Computed values

crystal	system	method	remark	quartet-state electronic energy with respect to the doublet state [eV]
gaseous Ta(OEt)2	name: diethoxotantalum	PBE0-D3(BJ)//ωB97X-D3(BJ)	a ground state's spin is unsure	-0.06